{"compound": "ordered ZnS0.5Te0.5", "space_group": "P3m1", "system": "-1% biaxial strain in the (0001) plane", "method": "GLLB-SC", "calculated smallest direct gap [eV]": 0.778}
{"compound": "B2AsSb", "space_group": "P-4m2", "system": "+2% biaxial strain in the (100) plane", "method": "GGA-PBEsol", "longitudinal speed of sound in a polycrystal [km/s]": 6.467, "transverse speed of sound in a polycrystal [km/s]": 4.179, "elastic Debye temperature [K]": 539.4}